First-principles data

Crystal & Symmetry & Functional & Remark & Formation enthalpy [eV per atom] \\
\hline
TiSiC2 & P63mc & PET-OMat-S (machine-learned potential) & - & -0.1 \\
YSc$_{4}$N$_{5}$ & R-3m, no. 166 & PBEsol & - & -2.0 \\
WRuP$_{2}$Cl$_{2}$ & P-6m2, no. 187 & rev-vdW-DF2 & - & -0.1 \\
Ni$_{4}$AgCuBi$_{2}$ & Pm, no. 6 & AM05 & doubtful: it includes the strain energy of another functional's geometry & 0.2 \\